formula & space group & functional & remark & result \\
\hline
Ca$_{4}$GeP & P4/mmm & HSE06 & - & density of states within about 0.4 eV of the Fermi level 0.332 states/eV per atom \\
Sr$_{2}$Fe$_{3}$O$_{5}$ & Cmmm & r²SCAN & - & lowest optical phonon at the zone centre (negative if imaginary) 61.99 cm⁻¹ \\
Sc$_{6}$Sn$_{2}$N & Fm-3m & r²SCAN & - & formation energy -0.92 eV per atom \\
B2 PdCu & Pm-3m & LDA & without LO-TO splitting & highest zone-center phonon frequency 230 cm⁻¹ \\